Calculated properties

compound, space group, method, unscreened plasma frequency [eV], rms band velocity at the Fermi level [×10⁵ m/s], resistivity–mean free path product (ρλ) [×10⁻¹⁶ Ω m²], lowest plasma frequency ωp [eV], Drude plasma energy (maximum over directions) [eV], electrical resistivity times electron mean free path (ρ·λ) for transport along the best axis [×10⁻¹⁶ Ω m²]
SrAg5Sn2, Immm, r2SCAN, 4.92, 7.50, 16.1, 4.67, 5.11, 14.7
Hf4Co3Cu, Pmm2, r2SCAN, 2.66, 2.57, 19.9, 2.04, 3.36, 12.9
YRuGa4, Pmma, r2SCAN, 3.67, 5.48, 20.9, 3.26, 4.33, 15.6
TaFeGe, Pnma, r2SCAN, 2.27, 2.52, 26.0, 2.13, 2.37, 23.4
Pt4Cu4Au5, I4/m, r2SCAN, 4.49, 5.32, 14.9, 4.49, 4.50, 14.6
ZrNiGe, P2_1/m, r2SCAN, 1.44, 2.09, 53.1, 1.03, 1.94, 31.9
RbLiTlSe2, C2/m, r2SCAN+rVV10, 2.96, 10.4, 58.5, 0.11, 5.11, 19.5
ScAuZn3, Imm2, r2SCAN, 5.34, 7.21, 12.9, 4.93, 5.78, 11.1
BaSr2Al5, P6_3/mmc, r2SCAN, 2.86, 4.63, 29.6, 2.48, 3.04, 28.3
Ti5Cu2Ga5, C2/m, r2SCAN, 1.77, 1.86, 31.7, 1.40, 2.28, 20.4
YRhIrGa2, I-4m2, r2SCAN, 4.87, 6.33, 14.0, 4.21, 5.97, 10.1
Au2PbBi, Amm2, r2SCAN, 7.08, 10.6, 10.8, 6.19, 7.83, 9.22